r²SCAN predicts that bismuth dioxide (space group Pnna) has an energy of formation of -1.1 eV/atom.